Q: What does r2SCANh give for tetragonal Tl2HgSiSe4 (space group I-42m, No. 121)?
A: The volume is 28 Å³/atom.

Q: What does DFT-HSE06 give for trigonal GaSiO3 (space group P-31m, No. 162) (temperature: 300)?
A: The lattice thermal conductivity along c at 300 K by the Boltzmann equation in HSE06 is 30.78 W/(m K).

Q: What does HSEsol give for In4SnS8 (space group R3m)?
A: The electronic permittivity is 6.31, the lowest optical vibration at Γ is 45 cm⁻¹ and the highest vibration at Γ, with the longitudinal shift is 366 cm⁻¹.

Task: estimate the DFT-r2SCAN result for the monoclinic SnIrTe(001) surface (space group P2_1/c, No. 14).
Answer: work function 4.8 eV